According to HSE06, Mo1 O6 Sb2 in P1̄ has a theoretical least direct gap of 2.40 eV.
At the r2SCAN+rVV10 level, CdI2-type MgI2 in P-3m1 shows a magnetic moment of 0.0 μB per atom.
At the r2SCAN+rVV10 level, the (110) surface of La2ZnO4 in Pnma shows a surface energy of 0.9 J/m².
According to r2SCAN, a neutral O vacancy in Sr6ScGa(BO3)6 in R-3 has a change of the net moment by a vacancy of 0.00 μB.
At the r2SCAN level, the intermetallic Pt₂Sn (001) surface in I4/mmm shows a surface energy of 1.2 J/m².
According to r2SCAN+rVV10, lanthanum iridium chloride (La₃IrCl₃) in I4₁32 has a formation energy of -2.0 eV per atom.
According to r2SCAN, the (101̄0) surface plane of hafnium gallium nitride (Hf₄GaN₂) in P6₃/mmc has a work function of 3.9 eV.
According to LDA, the intermetallic ZrTi₂ (213̄1) surface in P6/mmm has a work function of 3.7 eV.
According to r2SCAN+rVV10, copper zinc zirconium telluride (CuZnZrTe₃) in C2/m has a magnetic moment of 0.0 μB per atom.
At the r2SCAN level, strontium nickel germanide (SrNi₂Ge₂) in I4/mmm shows a formation energy of -0.5 eV per atom.
According to HSE06, orthorhombic CaVO3 in Pnma has a theoretical least direct gap of 2.03 eV.
According to r2SCAN, the (110) surface plane of zirconium silver silicide (ZrAg₂Si₂) in I4/mmm has a surface energy of 1.0 J/m².
At the GW (G0W0@r2SCAN) level, S2 Te1 Tm2 in Immm (start: r²SCAN) (remark: 4f levels left out) shows a theoretical band gap of 3.1 eV.
At the r2SCAN level, intermetallic Ta₄NbOs₃ in Pmmm shows a density of 17.65 g/cm³, an energy above competing phases of 47 meV/atom, a cohesive energy of 8.19 eV/atom and a states at Fermi level of 0.42 per eV per atom.
At the r2SCAN+rVV10 level, Pd2 Sb3 Se1 in P3̄m1 shows a formation energy of -0.3 eV per atom.
At the r2SCAN level, the (111) surface plane of barium gallium nitride (BaGaN) in Cmcm shows a surface energy of 0.5 J/m².
According to r2SCAN+rVV10, SrSn3Te4 in R-3m has a bulk modulus of 44 GPa.
At the r2SCAN level, scandium ruthenium molybdenum oxide (Sc₁₆RuMo₇O₄₈) in Fmmm (remark: the magnetic order is undecided) shows a magnetic moment of 0.0 μB per atom.
At the r2SCAN+U level, Nb3VO8 in Cm shows a shear modulus of 54 GPa and a Young's modulus of 145 GPa.
According to r2SCAN, ordered Al₂Ge₀.₅Si₁.₅O₇ in P2 (spin-unpolarized) has a formation energy of -3.0 eV per atom.
At the r2SCAN level, intermetallic CuAuSn in I4/mmm shows a magnetic moment of 0.0 μB per atom.
According to r2SCAN, L11 PdPt has a shear modulus of 58 GPa and a Young's modulus of 160 GPa.
According to r2SCAN, the Cr3Si-type Nb₃Os (100) surface has a surface energy of 2.8 J/m².
According to r2SCAN+rVV10, ordered BeSn₀.₅Si₀.₅P₂ in I4̄ has a volume of 18 Å³ per atom.